Computed values

formula  space group  system  method  remark  result
In7P5As2  R3m  -  PBEsol  -  incompressibility 63 GPa
8H-SiC  -  under uniaxial strain of -1.5% in the [1-100] direction  GFN1-xTB (tight binding)  -  strain-induced change in total energy 2.826 meV per atom; uniaxial stress (tension positive) -5.347 GPa
N3Cl  Cmc21  -  rVV10  without LO-TO splitting  highest phonon wavenumber at q = 0 (without LO–TO splitting) 2069 cm^-1
CaLaCu2As2  P-3m1, no. 164  -  r²SCAN  -  D_calc 6.096 g cm⁻³; avg. NN distance rNN 2.645 angstrom; unit-cell parameter a 4.152 angstrom; lattice parameter c 8.318 angstrom; mean bond length between the Cu site and its 3 nearest neighbours 2.400 angstrom
Li2PtGa  F-43m  -  LDA  -  DOS within ~0.2 eV of EF 0.339 states/eV per atom; average electron speed at the Fermi level 8.635 10⁵ m/s
Ga3P2Bi  P3m1, no. 156  -  PBEsol+D3(BJ)  -  average volume per atom 22.8 Å³/atom
Ga2B6N5P3  P3m1, no. 156  -  HSE06  -  calculated band gap Eg 1.20 eV
LiTiRhPb  F-43m, no. 216  -  MS-B86bl  -  average volume per atom 16.1 Å³/atom